Cr$_6$Al$_{13}$Li$_9$O$_{30}$ (space group No. 10) was studied in r2SCAN+U, where its magnetic moment equals 0.00 μB per atom.